formula  system  functional  remark  net growth per cycle of rhodium at a deposition temperature of 200 °C [atoms/nm²]  net growth per cycle of silicon at a deposition temperature of 200 °C [atoms/nm²]
thermal ALD of RhSi on Si-terminated MnP-type RhSi(011) (axes b < a < c) from Rh(acac)(CO)2, then SiH4  doses: 10 Pa for 2 s then 100 Pa for 10 s, with 5 s purges, acac: acetylacetonate  a mean-field microkinetic model on RPBE//rev-vdW-DF2 (worse than guessing on published processes)  this model missed its lab check; growth from the precursor alone may be false; the precursor already loosens a ligand as it lands; the model has no sink for the precursor's carbon, so any that stays limits growth; saturation is unsure, as dense layers rebuild the surface; no growth of RhSi, with solid SiO2 favoured; that may be false, as this functional puts deposition too far uphill  0.00  0.00